* TiVC (Cm): DFT (PBEsol) formation enthalpy -0.58 eV/atom
* ordered CaCd0.5Zn0.5SeS (C2, No. 5): DFT-LDA (remark: doubtful: it includes the strain energy of another functional's geometry) formation enthalpy -1.21 eV/atom